Formula; Symmetry; Case; Method; Remark; Result
amorphous Ga-Zn mixed oxide with a molar Ga-to-Zn ratio of 2:1; -; Ga atom (bonded to 4 O at 1.81 to 1.91 Å) (the lower in coupling of 2 such), defect-free, quenched sample 2; DFT (r2SCAN); "such values missed their lab check; a learned potential made the glass"; "C_Q (e²qQ/h) of ⁷¹Ga -18.4 MHz; quadrupole asymmetry parameter η 0.66"
aqueous [Ta(C3H2O4)(OH)3(H2O)]; -; "distorted octahedral, singlet, ligand bound by 2 carboxyl O; ligand, in any protonation state: malonate"; B3LYP-D4/C-PCM with no outer waters; -; "shortest Ta–O(carboxyl) bond length 2.039 Å; d_max(Ta–O_carboxyl) 2.050 Å; minimum tantalum–oxygen bond length to an OH ligand 1.905 Å; longest Ta–OH bond length 1.910 Å; Ta–OH2 bond length 2.288 Å"
solid Pb(C9H10NS2)2 (C9H10NS2 has SMILES CN(Cc1ccccc1)C(=S)[S-]); -; molecular crystal, space group P2/c, 2 formula units per primitive cell; rev-vdW-DF2; "this method missed its lab check on differences between like compounds; this functional's sublimation energies depend on the pseudopotentials"; "magnitude of the static lattice energy (vibrations neglected) 208.4 kJ mol⁻¹; sublimation enthalpy at 298 K, estimated as the static lattice energy magnitude minus 2RT 203.5 kJ mol⁻¹; negative of the intermolecular lattice energy 230.6 kJ mol⁻¹; intramolecular energy change on going from the crystal conformation to the relaxed gas-phase conformation -22.1 kJ mol⁻¹"
rearranged OH-terminated amorphous InGaZnO4 after adsorption of 6.9 HCl/nm²; -; 1.16 nm² cell; r²SCAN+rVV10; "a rebuilt layer, which a real surface needn't reach; from a provisional projection; one patch of a glass that a learned potential made"; "mean ICOHP of the intact back bonds to Ga, In, Zn before the modification (surface O bonded to 1 H of the added atoms) -5.25 eV; mean ICOHP of the intact back bonds to Ga, In, Zn after the modification (surface O bonded to 1 H of the added atoms) -4.26 eV"
Langmuir–Hinshelwood step ZnF(a) + H(a) → Zn(a) + HF(a) on the (111) face of Ir; -; -; r²SCAN+rVV10//rev-vdW-DF2; "the same calculation in rev-vdW-DF2 missed its lab check; the saddle is only one stage's, and another may be higher; DFT didn't follow the whole path; the top lies below the separated reactants or products"; activation barrier from reactants adsorbed at infinite separation 0.86 eV
near-interface O vacancy in Al2O3/Al0.25Ga0.75N(0001); -; 2.9 Å into the amorphous Al2O3 from interface 2, the N face, (000-1), of Al0.25Ga0.75N against Al2O3, at a site bonded to 3 Al; HISS; "one site in one model; shallow levels aren't counted; includes a wider rearrangement of the stack; a lower structure may be missing"; "stable charge state at the VBM of Al0.25Ga0.75N 2 e; q(E_F = E_CBM), Al0.25Ga0.75N 0.00 e"
rutile SnO2; P42/mnm; vacancy of Sn, charge -1, spin 1/2, about C1 symmetry, nucleus: Sn with 6 O at 2.00 to 2.26 Å, 3.07 Å from the atom with the most spin; PBEsol on HSE06 geometries; "the state is in doubt; the isotropic part lacks core polarization"; "isotropic component of the tin-119 hyperfine tensor 58.9 MHz; A_dip(¹¹⁹Sn) (A∥ = A_iso + 2A_dip) -2.40 MHz"
unpassivated silicon (100) in the p(2×2) tilted-dimer structure; -; Si atom (bonded to 2 C and 2 Cl) of intact adsorbed SiMe2Cl2, coverage 0.85 per nm²; HSE06 ΔSCF on r²SCAN+rVV10 geometries; "its lab check passed, but had no case like this; at best metastable, as a reacted form is lower; less sure, as electrons probably drifted into a level that the hole pulls down"; "Si 2p3/2 binding energy (referenced to the vacuum level of the adsorbate-free surface, calibrated to one measured line) 107.79 eV; Si 2p3/2 BE shift from the substrate signal 3.49 eV"
CCC/RhAl(110) with mixed Al/Rh termination; -; -; optB88-vdW//rev-vdW-DF2; the same calculation in rev-vdW-DF2 missed its lab check; E_form using CH4 gas and H2 gas as references 6.49 eV
Si2N2O; #36; Fe_Si, charge -2, spin 2, about C1 symmetry, nucleus: Fe with 1 O at 1.88 Å and 3 N at 1.98 Å, part of the defect and with the most spin; hybrid DFT (HSE06); "transition-metal guests' couplings missed their lab check; the orbital term is left out, and may be large"; "⁵⁷Fe isotropic HFC constant -16.3 MHz; b(⁵⁷Fe) in A∥ = a + 2b 5.42 MHz"
gaseous Rh(CO)(CNMe); -; name: carbonyl(methyl isocyanide)rhodium; ωB97X-D3(BJ); -; ZPE 1.499 eV
neutral Lu atom interacting with a neutral Tl atom in vacuum; -; lowest electronic state found, relative to the separate atoms; scalar-relativistic r²SCAN; "not checked against measurements; lacks spin-orbit coupling, which matters here"; "pair interaction energy at an interatomic distance of 1.2 Å 131.9 eV; pair interaction energy at an interatomic distance of 1.3 Å 87.31 eV; pair interaction energy at an interatomic distance of 1.4 Å 58.49 eV; pair interaction energy at an interatomic distance of 1.5 Å 39.53 eV; pair interaction energy at an interatomic distance of 1.6 Å 26.65 eV; pair interaction energy at an interatomic distance of 1.8 Å 11.89 eV"